DFT results

## melt-quenched amorphous W0.59Mo0.31B0.1
DFT (r2SCAN) results
remark: a learned potential made the glass; some cells are partly ordered
Kubo-Greenwood dc resistivity at T = 300 K: 139 μΩ·cm

## amorphous Ni70Si30
DFT (r2SCAN) results
remark: a learned potential made the glass
Kubo-Greenwood dc resistivity at T = 300 K: 120 μΩ·cm